Simulation summary

formula  symmetry  system  functional  remark  result
LiBa3SrBi3O12  R-3m  -  DFT-HSE06  -  volumetric mass density 7.313 g/cm3; mean distance to the closest neighbouring atom 2.239 Å; lattice parameter along the a axis 11.91 Å; unit cell dimension c 7.346 Å; mean interatomic distance between barium and its 12 nearest neighbouring atoms 2.995 Å; mean interatomic distance between strontium and its 12 nearest neighbouring atoms 2.961 Å
InGaAl6Sb8  Cm  -  DFT-r2SCAN  -  V/N 30.1 Å³ per atom
orthorhombic LaInO3  Pnma  Na substituting for In, 1 in 8  r2SCAN+rVV10  -  total magnetization of the cell 1.997 μB; largest local spin magnetic moment μ_spin 0.196 μB
palladium diselenide (PdSe₂)  Pa-3  (0 1 0) slab, 6.0 Å thin film  DFT-PBEsol  -  surface energy σ 0.32 J m-2
(11-20)-oriented Au1 In2 Sb1 Sn2 surface  R-3m  5.4 Å thin film  DFT-HSE06  doubtful: it includes the strain energy of another functional's geometry  surface energy σ 0.29 J m-2
Mo2 S1 Se5 W1  Cm  atomically thin sheet, 2L  PET-OMAD-S+D3(BJ) (machine-learned potential)  -  cleaving energy 0.91 J m-2
Cu5 In1 Zn4  P4/mmm  -  DFT-HSE06  -  average DOS within approximately ±0.4 eV of the Fermi level 0.187 states/eV per atom
(11-20)-oriented Cl6 Hg1 Rb1 Tl1 surface  P312  10.2 Å thin film  HISS  -  E_vac − E_CBM 4.81 eV